Compound	Space group	Method	Result	expt.
BiPd4BaP2	P4/mmm, tetragonal	r²SCAN	states at the Fermi level per eV per atom of its element (Ba 5d) 0.35; states at the Fermi level per eV per atom of its element (Pd 4d) 0.45; states at the Fermi level per eV per atom of its element (Bi 6s) 0.031; states at the Fermi level per eV per atom of its element (Bi 6p) 0.59; states at the Fermi level per eV per atom of its element (P 3p) 0.65	-
CuNa4TeO6	C2/c, monoclinic	r²SCAN+U	mean spins with what they induce (Cu) 1 μB	-
farringtonite magnesium phosphate	P2_1/c, monoclinic	r²SCAN shifted to the HSE06 gap	refractive index at 589 nm (at 57° from c) 1.54; refractive index at 589 nm (along b) 1.55; refractive index at 589 nm (at 27° from a) 1.56	refractive index 1.544 (farringtonite, at 589 nm, middle principal value, natural mineral)
InRhLi4	P2_1/m, monoclinic	r²SCAN	colour CIELAB (L*) 82; colour CIELAB (a*) 3; colour CIELAB (b*) 3; colour CIELAB (C*) 4	-